Calculated properties

r2SCAN meta-GGA run on Cu3Nb2O8 (P-1), (12-2) surface, ending in CuO3 over CuNb2O2 finished: filled surface-state position with respect to the VB maximum = 0.32 eV, unoccupied surface-state position below the conduction band edge = 0.17 eV, isotropic surface stress f (tensile positive) = 1.0 N/m
r2SCAN meta-GGA run on delafossite AgRhO₂ (R3̄m), (011̄2)-oriented surface, top layer O, then AgRh finished: filled surface-state position with respect to the VB maximum = 0.31 eV, isotropic surface stress f (tensile positive) = 0.4 N/m
r2SCAN meta-GGA run on SrTiSi₂O₇ (Cmcm), (010)-oriented surface, top layer Sr, then 4 O finished: filled surface-state position with respect to the VB maximum = 0.25 eV, isotropic surface stress f (tensile positive) = -0.9 N/m
r2SCAN meta-GGA run on ZnMnS2 (P3m1), (11-20) surface, ending in ZnMnS2 over ZnMnS2 finished: filled surface-state position with respect to the VB maximum = 0.17 eV, isotropic surface stress f (tensile positive) = 0.2 N/m
r²SCAN+U run on BaCo₃O₆ (C2/m), (001)-oriented surface, top layer half a plane of Ba, then 3 O finished: filled surface-state position with respect to the VB maximum = 0.14 eV, unoccupied surface-state position below the conduction band edge = 0.33 eV, isotropic surface stress f (tensile positive) = -0.2 N/m
r2SCAN meta-GGA run on NiIrF6 (P-31c), (0001) surface, ending in half a plane of Ni over 3 F finished: filled surface-state position with respect to the VB maximum = 0.18 eV, isotropic surface stress f (tensile positive) = -2.0 N/m
r²SCAN+U run on Zn₃V₄(PO₄)₆ (P1̄), (001)-oriented surface, top layer O, then V, O and P finished: filled surface-state position with respect to the VB maximum = 0.32 eV, isotropic surface stress f (tensile positive) = 0.2 N/m
r2SCAN meta-GGA run on CaLa2TiO6 (P21/c), (10-1) surface, ending in O over O and O finished: filled surface-state position with respect to the VB maximum = 0.32 eV, isotropic surface stress f (tensile positive) = 1.2 N/m